When AlEt3 adsorbed on bare α-Al2O3(0001) (undissociated, 0.73 molecules/nm²) is calculated with HSE06-D3//r2SCAN+rVV10 (remark: not checked against measurements; counts from the monomer, though the vapour can be largely dimers; at best metastable, as a reacted form is lower in r2SCAN+rVV10), the adsorption energy (negative if bound) is -3.16 eV.

When Mo(CO)6 on amorphous HfO2 with 6.7 OH/nm² (undissociated, 0.84 molecules/nm²) is calculated with rev-vdW-DF2//r2SCAN+rVV10 (remark: not checked against measurements; one small patch, and a learned potential made the glass), the adsorption energy (negative if bound) is -0.57 eV.

We ran rev-vdW-DF2//r2SCAN+rVV10 on adsorbed N2O on hydroxylated hexagonal-phase La2O3(0001) with a hydroxyl density of 10.0 OH nm⁻² (undissociated, 0.83 molecules/nm²) (remark: not checked against measurements; one of several forms of this termination; the surface is metastable, as it has a lower form) and found that its adsorption energy (negative if bound) is -0.24 eV.

When SiMe3(OEt) adsorbed on amorphous SiO2 with 4.1 F per nm² (undissociated, 0.69 molecules/nm²) is calculated with RPBE-D3//r2SCAN+rVV10 (remark: not checked against measurements; one small patch, and a learned potential made the glass; the surface is metastable, as it has a lower form), the adsorption energy (negative if bound) is -0.57 eV.

We ran optB88-vdW//rev-vdW-DF2 on CpH adsorbed on Cu(111) (remark: the same calculation in rev-vdW-DF2 missed its lab check) and found that its adsorption energy E_ads (negative = bound) is -0.60 eV and its formation energy w.r.t. CH4(g) + H2(g) is 5.38 eV.

When SiH4 on mono-H-terminated Si(100)-(2×1), both dimer atoms carrying one H each (undissociated, 0.85 molecules/nm²) is calculated with RPBE-D3//r2SCAN+rVV10 (remark: not checked against measurements), the adsorption energy (negative if bound) is -0.18 eV.

We ran r2SCAN+rVV10//rev-vdW-DF2 on surface-bound HCl on silicon-terminated tetragonal MoSi2(112) (remark: the same calculation in rev-vdW-DF2 missed its lab check) and found that its adsorption energy E_ads (negative = bound) is -0.29 eV.

We ran r2SCAN+rVV10//rev-vdW-DF2 on PF3 adsorbed on the Al/Co-terminated CoAl(110) surface (remark: the same calculation in rev-vdW-DF2 missed its lab check; the slab's lower magnetic state isn't used) and found that its adsorption energy E_ads (negative = bound) is -2.37 eV and its formation energy w.r.t. HF(g) + PH3(g) + H2(g) is -3.77 eV.